DFT results

Compound; Symmetry; Theory; Computed band-gap energy [eV]; measured
hexagonal W3Se2S4; P-62m, #189; HSE; 1.84; -
orthorhombic TiNa2O3; Fddd, #70; HSE; 4.73; -
rhombohedral Al2BeO4; R32, #155; DD-RSH-CAM; 9.15; Al2BeO4 (chrysoberyl, Pnma): band gap = 9.0 eV (single crystal)
tetragonal Ru2LaSi2; I4/mmm, #139; r2SCAN+rVV10; 0.00; band gap = 0 eV (ThCr2Si2 type, a metal, no gap)